Simulation summary

According to DFT-PBE, Pt1 S6 Sn2 (space group P-3m1) (remark: doubtful: it includes the strain energy of another functional's geometry) has an enthalpy of formation of -0.32 eV atom⁻¹.